Calculated properties

crystal, symmetry, theory, Co spin moment magnitude (with SOC) [Bohr magnetons], Ir spin moment magnitude (with SOC) [Bohr magnetons], net spin magnetic moment including spin–orbit interaction [μB per formula unit]
Hf₃CoIrCuAl₃, P6̄, DFT-r2SCAN, 0.91, 0.19, 0.37